Computed values

formula, symmetry, theory, remark, result
ordered Ba0.5Ca0.5AuAs, "P-3m1, no. 164", DFT (LDA), doubtful: it includes the strain energy of another functional's geometry, formation energy -0.9 eV per atom
ReFeP, "Pnma, no. 62", DFT (PBEsol), -, elastic Debye temperature 527.8 K